Compound, Case, Functional, Remark, ΔΦB for electrons (P away from electrode − P toward electrode) [eV], Effective electrode screening length (λ_eff) [angstrom]
(001)-oriented polar orthorhombic Hf0.5Zr0.5O2 (space group Pca2_1) between short-circuited (110)-oriented tungsten electrodes, "8 cation planes thick, ordered alloy, bcc W strained to fit the film, abrupt single-domain model, polarization counted from cubic fluorite, with Ti in place of all the outermost cations at its top interface, at the bottom electrode", r2SCAN+rVV10, this method missed its lab check; includes any change in the interface's bonding, -0.49, -0.036